Computed values

The (110) surface of rock-salt SrS (Fm-3m) (8.4 Å film) was studied in TASK, where its electron affinity equals 0.36 eV. Within r2SCAN, the (10-11) surface of Li2BaCd2Ge2 (R-3m) (7.8 Å film) is found to have an electron affinity of 3.19 eV. A neutral Cl vacancy in ZrCl2I2 (P2/c) (30-atom cell) was studied in r2SCAN+D3(BJ), where its calculated widest gap near the Fermi level equals 1.729 eV and its calculated gap between filled and empty levels equals 0.530 eV. A Ga substitutional on Si in orthorhombic calcium aluminum silicide Ca4Al3Si (Pmm2, orthorhombic) (1 in 4) was studied in BEEF-vdW, where its density of states within about 0.4 eV of the Fermi level equals 0.607 states/eV per atom.